Simulation summary

SevenNet-0 (machine-learned potential) predicts that a neutral native O interstitial in monoclinic YScSi₂O₇ (space group C2, #5) (pure-element reservoirs, 33-atom supercell) has an E_f of 1.8 eV.

SCAN predicts that neutral antisite Si on the Ge sublattice (site 1 of 5) in monoclinic SiGe₅N₈ (space group Pm, #6) (pure-element reservoirs, 28-atom supercell) (remark: doubtful: it includes the strain energy of another functional's geometry) has an E_f of -2.8 eV.

SevenNet-0 (machine-learned potential) predicts that neutral H at an interstitial site in cubic copper (space group Fm-3m, #225) (pure-element reservoirs, 27-atom supercell) has an E_f of 0.4 eV.

MACE-MPA-0 (machine-learned potential) predicts that a neutral As-site vacancy (next to 3 Al and 1 In) in monoclinic In₄Al₃P₅As₂ (space group Cm, #8) (pure-element reservoirs, 42-atom supercell) has an E_f of 3.1 eV.

revPBE gives a neutral O-site vacancy (next to 1 Al) in monoclinic Al₄SnO₈ (space group C2/m, #12) (pure-element reservoirs, 26-atom supercell) (remark: doubtful: it includes the strain energy of another functional's geometry) an E_f of 4.5 eV.

DFT-LDA predicts that a neutral N-site vacancy (next to 4 Al) in monoclinic GaAl₂BN₄ (space group Pm, #6) (pure-element reservoirs, 32-atom supercell) (remark: doubtful: it includes the strain energy of another functional's geometry) has an E_f of 5.9 eV.

PBE+D3 gives a neutral Zn-site vacancy (site 1 of 2) in trigonal Mg₃CdZn₂O₆ (space group P3m1, #156) (pure-element reservoirs, 36-atom supercell) (remark: doubtful: it includes the strain energy of another functional's geometry) an E_f of 5.8 eV.

r2SCAN meta-GGA predicts that a neutral Sc vacancy (site 1 of 2) in Sc2Zn2InGaO8 (space group Cm) (28-atom cell, from the pure elements) (remark: doubtful: it includes the strain energy of another functional's geometry) has an E_f of 12.6 eV.

DFT (PBEsol) predicts that neutral antisite Ti on the vanadium sublattice (site 1 of 2) in orthorhombic HfTiV₂O₈ (space group Cmm2, #35) (pure-element reservoirs, 24-atom supercell) has an E_f of -2.0 eV.

SevenNet-l3i5 (machine-learned potential) gives a neutral native Na interstitial in rhombohedral sodium yttrium sulfide (space group R-3m, #166) (pure-element reservoirs, 28-atom supercell) an E_f of 0.6 eV.

DFT (PBEsol) predicts that a neutral Al vacancy (site 3 of 3) in Zn2InAl3O8 (space group P1) (28-atom cell, from the pure elements) has an E_f of 11.5 eV.

DFT (PBEsol) predicts that a neutral Ti-site vacancy (site 1 of 3) in monoclinic HfTi₃O₈ (space group P2, #3) (pure-element reservoirs, 24-atom supercell) has an E_f of 15.9 eV.

DFT (PBE) gives a neutral Sn-site vacancy in tetragonal HfSnSi₂O₈ (space group I-4m2, #119) (pure-element reservoirs, 48-atom supercell) an E_f of 11.7 eV.

DFT (PBE) predicts that neutral antisite In on the Sb sublattice (site 1 of 2) in rhombohedral In₄PAsSb₂ (space group R3m, #160) (pure-element reservoirs, 32-atom supercell) (remark: doubtful: it includes the strain energy of another functional's geometry) has an E_f of 1.0 eV.

WC predicts that a neutral Ge-site vacancy (9-fold site) in orthorhombic Ta₅Ge₃ (space group Fmmm, #69) (32-atom host supercell, Ta-rich regime) (remark: doubtful: it includes the strain energy of another functional's geometry) has an E_f of 1.2 eV.

PET-OMAD-S (machine-learned potential) predicts that a neutral Ge vacancy (site 2 of 3) in SnSi3CGe3 (space group P3m1) (32-atom cell, from the pure elements) has an E_f of 2.9 eV.